formula  symmetry  case  theory  remark  V_O hopping barrier E_mig for the easiest percolating pathway at the HSE06 level [eV]
Li3La3W2O12  Ia-3d  ion: O, by: vacancy, directions: 1  HSE06 (on a learned potential's structures, which DFT didn't relax again where its forces were small, with any size correction from that potential's own relaxations, and in HSE06's lattice)  here with no correction for the supercell's size  1.16